Computed values

formula	case	method	bond distance of the new C-P bond in the product state [Å]	bond distance of the new Br-Ga bond in the product state [Å]
bare GaP(001)(2×4) mixed-dimer surface	reaction CBr4(g) → CBr3* + Br* (dissociative adsorption; CBr3 goes to the P atom and Br to the Ga atom) at the two atoms of one dimer (bare Ga and bare P), A = 2.36 nm² per surface cell	r2SCAN+rVV10	1.85	2.33